Computed values

Task: estimate the DFT-PBEsol result for CuAu-ordered GaAlAs2 (biaxially strained by +1.2% in the (110) plane).
Answer: lowest optical phonon frequency at Γ (imaginary shown as negative) 82.21 cm⁻¹, orientation-averaged phonon thermal conductivity at 300 K 34.34 W m-1 K-1, phonon thermal conductivity κph in the plane normal to c at 300 K 35.80 W m-1 K-1, κph ∥ c at 300 K 31.41 W m-1 K-1 and isotopically pure lattice thermal conductivity κ_pure at 300 K, averaged over x, y and z 34.78 W m-1 K-1
Measurements on unstrained Al0.5Ga0.5As (alloy, F-43m) find a thermal conductivity of 11 W/(m K) (alloy).